First-principles data

| compound | system | theory | remark | Arrhenius activation energy for reaction from the adsorbed state (250 °C) [eV] | log10(A / s⁻¹) for the reaction from the adsorbed state at 250 °C | log10 of the first-order rate constant for reaction of the adsorbed species, in s⁻¹, at 250 °C | decadic logarithm of the reverse reaction rate constant, k in s⁻¹, at 250 °C | Arrhenius activation energy for product desorption into the gas phase at 250 °C [eV] | log10 of the pre-exponential of the product desorption step in s⁻¹ at 250 °C |
|---|---|---|---|---|---|---|---|---|---|
| a-SiO₂ slab with 4.1 surface OH per nm² | reaction O-H* + Ru(EtCp)2 → O-Ru(EtCp)* + EtCpH (Ru(EtCp)2 = bis(ethylcyclopentadienyl)ruthenium) at a full inhibitor layer of trimethoxy(propyl)silane (bound by Si(nPr)(OMe)3 + H* → SiC5H13O2* + CH4O; 2.8 per nm²), less one molecule per cell,, A = 1.45 nm², P = 10 Pa | transition-state theory on r2SCAN+rVV10 | not checked against measurements; one patch of a glass that a learned potential made; the slab has a lower form; with estimated vibrations | 2.37 | 11.1 | -11.8 | 5.0 | 1.30 | 17.7 |